Computed values

- monoclinic Fe5Pt6Zn (#12): DFT-r2SCAN Fe 3d orbital occupancy per atom 6.5, occupied Fe 3d band center relative to the Fermi level -3.43 eV, Pt 5d orbital occupancy per atom 9.1, occupied Pt 5d band center relative to the Fermi level -3.78 eV, Zn 3d orbital occupancy per atom 10, occupied Zn 3d band center relative to the Fermi level -7.45 eV
- Y3Rh2Sn3 (P-62m): DFT-r2SCAN computed energy band gap 0.00 eV
- monoclinic NaHoP4O12 (#14): DFT-r2SCAN electron effective mass along a direction 3° from [100] 0.53 m_e, effective electron mass in the b direction 0.55 m_e, m_e* (3° from c*) 0.56 m_e
- tetragonal IrPt3Zn4 (#123): DFT-r2SCAN formation energy per atom -0.51 eV/atom
- trigonal Pd2PuO6 (#162): DFT-r2SCAN hull distance 15 meV atom⁻¹, atomisation energy per atom 4.64 eV/atom, calculated density 8.36 g/cm^3, E_form (SOC) -1.502 eV/atom
- orthorhombic MnCuAu2 (#59): DFT-r2SCAN unsigned on-site spin magnetic moment (Mn, w/ SOC) 4.17 Bohr magnetons, total spin mag. moment incl. SO coupling 4.38 μB per formula unit
- PuNi3-type YIr3: DFT-r2SCAN formation energy per atom -0.64 eV/atom
- monoclinic C10H18N2NiO8 (#14): r²SCAN+rVV10 electron effective mass along c 4.1 m_e, effective electron mass in the b direction 30 m_e